DFT results

formula & symmetry & functional & result \\
\hline
NiTa2O6 & Pbcn & r2SCAN+U & density 8.54 g/cm³; formation energy ΔE_cp relative to the most competing phases 9 meV atom⁻¹ \\
AuSbTe & P2_12_12_1 & r2SCAN+rVV10 & density 8.74 g/cm³; formation energy ΔE_cp relative to the most competing phases 41 meV atom⁻¹; cohesive energy of the solid 3.12 eV/atom \\
PaUTi & C2/m & r2SCAN & density 14.25 g/cm³; formation energy ΔE_cp relative to the most competing phases 12 meV atom⁻¹; cohesive energy of the solid 5.55 eV/atom; DOS at E_F 0.86 per eV per atom \\
HgTe4 & P3_121 & r2SCAN+rVV10 & density 7.23 g/cm³; formation energy ΔE_cp relative to the most competing phases 8 meV atom⁻¹; cohesive energy of the solid 2.21 eV/atom \\
spinel ZnCo2S4 & - & r2SCAN & density 4.70 g/cm³; formation energy ΔE_cp relative to the most competing phases 5 meV atom⁻¹; cohesive energy of the solid 3.89 eV/atom \\
Ba2DyBiO6 & R-3 & HSE06 & density 7.84 g/cm³; formation energy ΔE_cp relative to the most competing phases -80 meV atom⁻¹ \\
Y3In3Sb2O14 & C2/m & r2SCAN & density 6.39 g/cm³; formation energy ΔE_cp relative to the most competing phases 13 meV atom⁻¹; cohesive energy of the solid 5.44 eV/atom \\
ordered Ge0.75Si0.25O2 & C2/m & r2SCAN & density 5.81 g/cm³; formation energy ΔE_cp relative to the most competing phases 50 meV atom⁻¹; cohesive energy of the solid 5.32 eV/atom \\
Sc7O8 & Fm-3m & r2SCAN & density 4.28 g/cm³; formation energy ΔE_cp relative to the most competing phases 84 meV atom⁻¹; cohesive energy of the solid 6.74 eV/atom; DOS at E_F 0.31 per eV per atom \\
Al2RhTa3O6F12 & P-3 & r2SCAN+rVV10 & density 5.83 g/cm³; formation energy ΔE_cp relative to the most competing phases 84 meV atom⁻¹; cohesive energy of the solid 5.94 eV/atom \\
BaCdTe2 & I-42d & r2SCAN & density 5.48 g/cm³; cohesive energy of the solid 3.13 eV/atom \\
Na3LiCd2Ge2Se8 & P-4 & r2SCAN+rVV10 & density 4.18 g/cm³; formation energy ΔE_cp relative to the most competing phases 19 meV atom⁻¹; cohesive energy of the solid 3.17 eV/atom \\